Computed values

Compound	Space group	System	Method	Remark	Result
monoclinic V₃SrO₈	P2₁/m, no. 11	-	HLE16	-	maximum site-projected spin moment 1.297 μ_B
In2AlGaSe6	R3m	-0.75% uniaxial strain along [11-20]	r²SCAN+D3(BJ)	-	CBM effective mass 0.16 m0
Sc2CuAl3	P3m1	-	DFT-PBEsol	without LO-TO splitting	maximum zone-center phonon frequency (no LO-TO splitting) 401 1/cm
orthorhombic Mo₂W₃Ta₃	Immm, no. 71	uniaxial strain ε = +2.4% along [001]	r²SCAN+D3(BJ)-ATM+SOC	-	electronic density of states near the Fermi level (within about 0.2 eV) 0.480 states/eV per atom
cubic magnesium oxide	Pm-3m, no. 221	under an applied pressure of 12 GPa	LMBJ	-	CBM effective mass 0.39 m0
KOsOBr4	C2/m	-2.4% uniaxial strain along [001]	r²SCAN+D3(BJ)	-	electronic density of states near the Fermi level (within about 0.2 eV) 0.858 states/eV per atom; total energy per atom referenced to zero strain 1.688 meV atom⁻¹; uniaxial stress (tension positive) -0.818 GPa
tetragonal NiRh₂ScB	P4/mmm, no. 123	-	mBEEF	-	electronic density of states near the Fermi level (within about 0.2 eV) 0.053 states/eV per atom
monoclinic Si₅C	P2/m, no. 10	(001) plane strained biaxially by -0.75%	DFT-r2SCAN	-	volume 16.3 Å3/atom